Calculations on (CH₃)₂NNH₂_ads on copper (111) with rev-vdW-DF2 yield a ΔZPE of adsorption of 0.05 eV, a Bader net charge Q<sub>ads</sub> of 0.10 e, a Δφ on adsorption at 0.9 nm² per adsorbate of -1.60 eV and a highest-frequency harmonic mode of the adsorbate of 3325 1/cm.